Computed values

Task: estimate the HSE06 result for ordered In₀.₁₂₅Al₀.₈₇₅As₀.₈₇₅P₀.₁₂₅ (Cm, monoclinic) ((100) plane strained biaxially by +1.5%).
Answer: calculated smallest direct gap 2.221 eV

Task: estimate the HSE06 result for NiCs₂BrCl₅ (I4mm, tetragonal) ((001) plane strained biaxially by +1.2%).
Answer: calculated smallest direct gap 1.843 eV, energy relative to the unstrained cell 0.309 meV/atom and mean in-plane stress, positive in tension 0.192 GPa

Task: estimate the HSE06 result for SnPb4Se5 (R-3m).
Answer: calculated smallest direct gap 0.521 eV

Q: What does evGW0@r2SCAN give for ordered InTe₀.₅Se₀.₅ (P3m1, trigonal)?
A: The calculated smallest direct gap is 1.013 eV.